ScPO4·2H2O [P21/c]; r2SCAN; C44 19.4 GPa; C55 22.9 GPa; C66 48.1 GPa; C15 13.5 GPa; C25 1.0 GPa; C35 8.2 GPa
Sr2SiF8 [C2/m]; r2SCAN (remark: elastically unstable); C46 10.7 GPa